Simulation summary

formula; symmetry; case; method; remark; result
amorphous InGaZnO_x (In/Ga/Zn molar ratio 3/2/1); -; "O atom (bonded to 1 In and 2 Ga; 2.62 Å from the defect) at an O vacancy holding one H (charge +1; as H on metal; the missing O was bonded to 2 In and 2 Ga; nearest metals In at 2.0 Å, Ga at 2.3 Å, In at 2.3 Å, Ga at 2.4 Å and In at 2.9 Å)"; r2SCAN; "such values missed their lab check; a learned potential made the glass"; "¹⁷O C_Q 3.85 MHz; quadrupolar asymmetry 0.47"
a-Ga-Zn-O (cation ratio Ga:Zn = 1:1); -; "Ga atom (bonded to 5 O; 3.85 Å from the defect) at an O vacancy holding two H (charge +2; as one H on metal and a hydroxyl; the missing O was bonded to 2 Ga and 2 Zn; nearest metals Ga at 1.8 Å, Zn at 2.6 Å, Zn at 2.9 Å, Ga at 3.0 Å and Zn at 3.1 Å)"; r2SCAN; "not checked against measurements; a learned potential made the glass; without the cell's charged background, about 0.2 eV higher per unit of positive charge; with the core hole its sign may differ"; "Ga 1s binding energy shift without final-state effects, relative to the Ga average in the defect-free film -0.20 eV; initial-state Ga 1s core-level binding energy shift relative to the same atom in the defect-free structure 0.04 eV"
AlN; P6_3mc; ordered alloy with B substituting for 1 of 4 Al atoms, wurtzite phase, neutral Al3BN4 cell with P3m1 symmetry, B ordered in complete (0001) layers, under uniaxial tensile stress along [0001]; RPBE; "not checked against measurements; earlier instabilities weren't tested"; "ideal tensile strength (ITS, first local maximum in true stress) 44.2 GPa; engineering strain corresponding to the ideal tensile strength 15 %; Δσ_ideal/σ_ideal(pure host) 24.4 %"
fluorinated silicate glass (SiOF) containing 7 at.% F (Si36F8O68 cell); -; reaction Si-O + HF → Si-F + H-O of one molecule with one Si-O bond, single site chosen for a low-energy product: bond length 1.63 Å, Si under attack with 4 O neighbors, departing O with 2 Si neighbors and a bond angle of 123°; r2SCAN+rVV10; the glass is a bond-switching model; "ΔZPE of the pre-reaction complex (vs. free molecule + bare glass) 0.08 eV; zero-point energy correction to the transition-state energy relative to the free gas and the empty glass -0.01 eV; ZPE correction to ΔE_rxn (relative to the separated gas molecule and glass) 0.10 eV"
ferroelectric LiO3Ta; R3c; Al_Ta; r2SCAN; -; "no. of unpaired e⁻ (charge +3) 1; no. of unpaired e⁻ (charge +2) 0.0; no. of unpaired e⁻ (charge +1) 1; no. of unpaired e⁻ (charge 0) 0.0; no. of unpaired e⁻ (charge -1) 1; no. of unpaired e⁻ (charge -2) 0.0"
p(2×1)-O/Mo(110) (0.5 ML, threefold hollow); -; C atom (bonded to O and Ru) of intact adsorbed tricarbonyl(1,3-cyclohexadiene)ruthenium, adsorbate coverage of 0.89 per nm²; r2SCAN on r2SCAN+rVV10 geometries; at best metastable, as a reacted form is lower; "ground-state partial charge on C from Bader analysis 1.05 e; Bader charge of C with the core hole (hole charge included) 0.39 e; screening electrons gained by the adsorbate with the core hole (Bader count, which overstates charge transfer) 0.95"
single Ga impurity atom in glassy SiOₓ with x = 1.5; -; charge state q = 0, lowest-energy site per supercell, averaged over supercells; r2SCAN; "not checked against measurements; the glass is a bond-switching model; the glass settled further in some cells"; "solution energy relative to bulk Ga 1.98 eV; solution energy with a gas-phase Ga atom as reference -0.86 eV"
the gas-phase dissociative electron attachment e⁻ + GeH3(CF3) → GeH2(CF3)⁻ + H; -; -; PBE0-D3(BJ)//ωB97X-D3(BJ); not checked against measurements; thermochemical threshold at 0 K 1.15 eV
GaInO4Zn; R3m; Pt_Zn, under the most favourable growth conditions for the dopant, Δμ_Pt = 0 eV and Δμ_Zn = -2.03 eV relative to the elemental phases; r2SCAN with HSE06 band edges; not checked against measurements; "formation energy at the VBM for charge state +2 -1.05 eV; formation energy at the VBM for charge state +1 0.33 eV; formation energy at the VBM for charge state 0 2.57 eV; defect formation enthalpy with the Fermi energy at midgap 1.84 eV"
free-standing (101) slab of polar orthorhombic (Pca21) HfO2 with 8 cation layers; -; polar axis [001], clean surfaces, cell relaxed in plane, unrelaxed areas, surfaces named by the polarization before relaxation; r2SCAN+rVV10; "not checked against measurements; the film left that phase as it relaxed, and what it became depends on the search"; "distance between cation planes 1 and 2, counting from the positively polarised side 1.787 Å; distance between cation planes 2 and 3, counting from the positively polarised side 1.961 Å; distance between cation planes 3 and 4, counting from the positively polarised side 1.988 Å; distance between cation planes 4 and 5, counting from the positively polarised side 1.947 Å; distance between cation planes 5 and 6, counting from the positively polarised side 1.988 Å; distance between cation planes 6 and 7, counting from the positively polarised side 1.961 Å"
(2×2) phase of fcc-site O on Ir(111) at 1/4 ML coverage; -; "C atom (in C4O4W; bonded to O and W; one of 3 alike) of reacted W(CO)6 (split into C4O4W (on Ir and O) and 2 × CO (on Ir)), adsorbate coverage of 0.98 per nm²"; r2SCAN ΔSCF on r2SCAN+rVV10 geometries; "its lab check passed, but had no case like this; other products may be lower"; C 1s XPS peak position on a Fermi-referenced binding-energy scale calibrated with one measured line 285.34 eV
oxygen vacancy in amorphous In–Ga–Zn–O (In:Ga:Zn = 5:1:3); -; -; HISS; "a learned potential made the glass; not checked against measurements; some of its traps are shallow in r2SCAN, and may ionise in a larger cell"; σ[ε(+2/0)] over samples, each charge at its lowest-energy site 0.15 eV